a free-standing (101) film of 8 cation layers cut from polar orthorhombic (Pca21) HfO2, polar axis c, at -3% biaxial strain, with 1 × (OH⁻ added on the positive face and H⁺ added on the negative face) per 34 Å² cell
functional: HSE06 on r2SCAN+rVV10 geometries
remark: this method missed its lab check; sensitive to the arrangement of H; the k-mesh can miss a band edge
ionization energy from the bulk VBM at the positive polar surface: 7.17 eV
ionisation energy from the bulk band edge (polarisation's negative face): 7.01 eV

free-standing (111) slab of nonpolar orthorhombic (Pbcn) Hf₀.₅Zr₀.₅O₂ with 3 cation layers, indices based on a 4.9 × 5.7 × 5.2 Å unit cell, layered Hf/Zr ordering, bare surfaces
functional: HSE06 on r2SCAN+rVV10 geometries
remark: not checked against measurements; it may have no barrier to the lower form; only metastable; the k-mesh can miss a band edge
ionization energy of the surface with the higher vacuum level: 7.76 eV
IE (lower-E_vac face): 7.66 eV
electron affinity (E_vac − E_C), higher-E_vac face: 2.38 eV
electron affinity of the surface with the lower vacuum level: 2.27 eV
computed energy band gap (counting any surface states): 5.4 eV

a free-standing (110) film of 2 cation layers cut from tetragonal (P42/nmc) ZrO2, indexed on a 3.6 × 3.6 × 5.2 Å cell, with 2 × (O replaced by 2 F) on each face per 26 Å² cell
functional: r2SCAN+rVV10
remark: not checked against measurements; the film left that phase as it relaxed, and what it became depends on the search; the k-mesh can miss a band edge
ionisation energy (mean of both faces): 7.92 eV
χ (mean of both faces): 3.27 eV
computed energy band gap (counting any surface states): 4.7 eV